Al1 Gd3 Sn3 Zr2 [P6_3/mcm, hexagonal] was studied in PBE+U, where its maximum local spin moment equals 7.000 μB.

Within r2SCAN meta-GGA, Ge3 Zr5 [P6_3/mcm, hexagonal] (at 3 GPa) is found to have a relative change in volume ΔV/V_0 of -2.212 %.

Within DFT (PBEsol), Ge2 Pb5 Si3 [Cm, monoclinic] is found to have an atomic volume of 29.9 Å³/atom.

MgHg2SSe2 [P3m1] was studied in PET-OMat-S (machine-learned potential), where its min. optical phonon freq. at Γ (imag. as negative) equals -71.65 cm-1.

Fe2 Mn1 Ni2 Pt1 [P2/m, monoclinic] was studied in GAM, where its net magnetic moment μ equals 1.84 μB per atom.

Ga5 In1 P4 Sb2 [Pmm2, orthorhombic] was studied in PET-OMat-S (machine-learned potential), where its G_H equals 36.98 GPa, its Young's modulus (Voigt–Reuss–Hill average) equals 91.87 GPa, its VRH Poisson's ratio equals 0.242, its Vickers hardness (empirical model) equals 5.584 GPa, its longitudinal wave velocity of the polycrystalline aggregate equals 4.822 km s⁻¹ and its transverse acoustic velocity v_T in polycrystalline form equals 2.813 km s⁻¹.

Within r2SCAN meta-GGA, Pb1 S7 Zn6 [R3m, rhombohedral] is found to have an atomic volume of 21.2 Å³/atom.

Within SCAN, Be1 Ge1 P1 Sb1 [Cc, monoclinic] is found to have a calculated VBM–CBM gap of 0.37 eV.

Ba3 O9 Sc4 [R-3, rhombohedral] was studied in rigid-ion Morse (force field), where its atomic volume equals 14.6 Å³/atom.

Within MACE-MPA-0 (machine-learned potential), TiAu6Sn [C2/m] (+0.75% biaxial strain in the (001) plane) (remark: doubtful: it relaxed to a cell whose proportions differ from the given one's by over 8%) is found to have an E_strained − E_unstrained of 0.325 meV per atom and a half-trace of the in-plane stress tensor (compression negative) of 0.348 GPa.

Within DFT (PBEsol), H6 Li3 Re1 [Fm-3m, cubic] is found to have a net magnetic moment μ of 0.20 μB per atom.

Se1 Sn2 Ta1 Te7 V1 [Pm, monoclinic] was studied in r2SCAN+rVV10, where its electronic density of states near the Fermi level (within about 0.4 eV) equals 0.465 states/eV per atom.

Ge2 Pt7 Si2 [P3m1, trigonal] was studied in DFT (PBEsol), where its atomic volume equals 16.2 Å³/atom.

Bi1 Sb1 Sn2 Te5 [P1, triclinic] (P1 ordering, 33% unlike pairs) was studied in PET-OMat-S (machine-learned potential), where its relative energy E_rel (reference: Cm ordering) equals 0.267 meV per atom.

Cr1 Ir2 Sn1 [Fm-3m, cubic] was studied in DFT (PBEsol), where its net magnetic moment μ equals 1.00 μB per atom.

Hg5 Mg1 Se5 Te1 [Pmm2, orthorhombic] was studied in DFT (PBEsol), where its atomic volume equals 29.6 Å³/atom.

hcp ruthenium metal (+1.5% [11-20] uniaxial strain, lateral dimensions fixed) was studied in OFR2, where its electronic density of states near the Fermi level (within about 0.2 eV) equals 0.818 states/eV per atom, its mean Fermi speed equals 6.392 10⁵ m/s, its E_strained − E_unstrained equals 5.245 meV per atom and its σ (uniaxial, tension positive) equals 8.703 GPa.

S4 Ti1 Zr1 [C2/m, monoclinic] was studied in r2SCAN+D3(BJ), where its atomic volume equals 20.9 Å³/atom.

Within r2SCAN+D3(BJ), C6H2F2N2O [P212121] is found to have a formation energy from the elements of -0.20 eV per atom.

Nb1 Pt1 S6 Sn1 [R3, rhombohedral] was studied in r2SCAN meta-GGA (remark: doubtful: it includes the strain energy of another functional's geometry), where its formation energy from the elements equals -0.63 eV per atom.

tetrafluorosilane (SiF4) [C2/c, monoclinic] (under biaxial strain of +2% in the (001) plane, other dimensions fixed) was studied in HSE06+D3, where its ⟨d_NN⟩ equals 1.564 angstrom, its shortest bond length from F to its first coordination sphere equals 1.564 angstrom and its maximum first-shell F–neighbour separation r_max equals 1.565 angstrom.

Cr3 Ti5 [P4/mmm, tetragonal] was studied in r2SCAN meta-GGA, where its electronic density of states near the Fermi level (within about 0.2 eV) equals 1.538 states/eV per atom.

Within WC, Ca1 Cu2 In1 [R-3m, rhombohedral] is found to have an electronic density of states near the Fermi level (within about 0.2 eV) of 0.422 states/eV per atom and a mean Fermi speed of 7.532 10⁵ m/s.

Sn2 Y1 [I4_1/amd, tetragonal] was studied in DFT-LDA, where its min. optical phonon freq. at Γ (imag. as negative) equals 22.70 cm-1.

Within r2SCAN meta-GGA, Lu2 Si1 Zn3 [Fmmm, orthorhombic] is found to have an atomic volume of 18.2 Å³/atom.

sodium tetraselenophosphate (Na3PSe4) [Pmn2_1, orthorhombic] was studied in HSE06 hybrid DFT, where its unit-cell edge length a equals 8.870 angstrom, its unit-cell parameter b equals 7.637 angstrom, its cell parameter along the c axis equals 7.122 angstrom, its mass density equals 2.863 g/cc and its ⟨d_NN⟩ equals 2.441 angstrom.

Ga1 Gd4 Hg2 Pt1 [Pmmm, orthorhombic] (-2.25% [010] uniaxial strain) was studied in HSE06 hybrid DFT, where its atomic volume equals 24.5 Å³/atom.

Ag3PO4 [Pnma] was studied in HSE06+D3(BJ), where its calculated smallest valence-to-conduction band gap at the same k-point equals 1.793 eV.

Cu2 Se4 Zn1 Zr1 [Ama2, orthorhombic] was studied in PET-OMat-S (machine-learned potential), where its Γ-point frequency of the computational cell's topmost phonon branch equals 241.3 cm-1 and its relative energy E_rel (reference: I-42m ordering) equals -1.432 meV per atom.

Within r2SCAN meta-GGA, Co2 Ni1 Si3 Ti3 [Cm, monoclinic] is found to have a unit-cell edge length a of 13.15 angstrom, a unit-cell parameter b of 3.811 angstrom, a cell parameter along the c axis of 5.698 angstrom, a mass density of 5.198 g/cc, a ⟨d_NN⟩ of 2.360 angstrom and a conventional-cell β of 115.2 degrees.

Mg2 Pb2 S3 Se1 [Cmm2, orthorhombic] was studied in B1WC, where its calculated smallest valence-to-conduction band gap at the same k-point equals 1.936 eV.

Within DFT (PBEsol), Ag3 In5 [Pmmm, orthorhombic] is found to have a formation energy from the elements of 0.03 eV per atom.